Calculations on Ga substituting for Al (site 1 of 2) in D022 VAl3 (I4/mmm) (1 in 27) with LDA yield an electronic DOS in a window of about ±0.4 eV centered on the Fermi energy of 0.306 states/eV per atom.
With r²SCAN+D3(BJ), we obtain for a neutral Se vacancy (site 1 of 4) in RbTi5Se8 (C2/m) (28-atom cell) an electronic DOS in a window of about ±0.4 eV centered on the Fermi energy of 0.733 states/eV per atom.
With BEEF-vdW, we obtain for palladium on the cobalt site (next to 9 Co and 3 Ni) in Co-Ni-Cu compound Co3Ni3Cu (No. 160) (16.7% Pd substitution) an electronic DOS in a window of about ±0.4 eV centered on the Fermi energy of 1.123 states/eV per atom, a spin polarization near EF of -64.84 %, a total spin magnetic moment of the cell of 11.91 Bohr magnetons and a maximum site-projected spin moment of 1.718 Bohr magnetons.
Calculations on a neutral missing barium atom (8-fold site) in Ba-Ca-Mg compound Ba3CaMg2 (No. 123) (24-atom supercell) with vdW-DF-C09 yield an electronic DOS in a window of about ±0.4 eV centered on the Fermi energy of 1.096 states/eV per atom.
With HSEsol, we obtain for the La-Cu-Ga-Al compound La2Cu3Ga4Al (No. 115) an electronic DOS in a window of about ±0.4 eV centered on the Fermi energy of 0.383 states/eV per atom.
With r2SCAN, we obtain for Sc substituting for Nb in C40 NbSi2 (P6222) (11.1% Sc) an electronic DOS in a window of about ±0.4 eV centered on the Fermi energy of 0.274 states/eV per atom.
Calculations on nitrogen on the carbon site in Sc8C3Se3O (No. 166) (substituted fraction x = 1/6) with HSE06 yield an electronic DOS in a window of about ±0.4 eV centered on the Fermi energy of 0.306 states/eV per atom.
Calculations on a neutral Rh-on-Mg antisite in Mg2RhGa (P63/mmc) (32-atom cell) with HSE06 yield an electronic DOS in a window of about ±0.4 eV centered on the Fermi energy of 0.375 states/eV per atom.
With r²SCAN-L, we obtain for hafnium on the titanium site (site 1 of 3) in titanium tantalum carbide Ti5Ta3C4 (No. 160) (substituted fraction x = 1/20) an electronic DOS in a window of about ±0.4 eV centered on the Fermi energy of 0.649 states/eV per atom.
Calculations on Ni3Sn-type Ti3In with HSE12s yield an electronic DOS in a window of about ±0.4 eV centered on the Fermi energy of 0.766 states/eV per atom.
Calculations on Sb substituting for As in MgPt5As (P4/mmm) (1 in 4) with LDA yield an electronic DOS in a window of about ±0.4 eV centered on the Fermi energy of 0.458 states/eV per atom.
Calculations on a neutral Pt vacancy in PtZn3 (Pm-3m) (32-atom cell) with r2SCAN yield an electronic DOS in a window of about ±0.4 eV centered on the Fermi energy of 0.293 states/eV per atom.